First-principles data

| Compound | Space group | System | Theory | Remark | Result |
|---|---|---|---|---|---|
| CaGe2Pt2 | P4/nmm | (101) surface plane, top layer a half-occupied layer of Ca, then PtGe | r2SCAN meta-GGA | - | shift of the outer Ca atoms toward the vacuum, relative to the slab midplane -0.32 Å |
| CuOSbSe2Sr | P2_1/m | vacant Sb site | r²SCAN with HSE06 band edges | further charges may be stable | ε(+1/-1) − E_v 0.42 eV; E_c − ε(+1/-1) 1.44 eV; ε(-1/-3) − E_v 0.74 eV; E_c − ε(-1/-3) 1.12 eV |
| AlBaNbO5 | C2/c | vacant Ba site, in the growth environment that most promotes this defect | r²SCAN with HSE06 band edges | - | formation energy in the +1 charge state with the Fermi level at the valence band maximum 2.01 eV; formation energy in the -1 charge state with the Fermi level at the valence band maximum 4.58 eV; formation energy in the -2 charge state with the Fermi level at the valence band maximum 6.11 eV |
| ZrTe1.5Se1.5 | P2_1/m | statistically disordered mixed crystal | HSE06 hybrid DFT | - | calculated smallest direct gap 0.80 eV |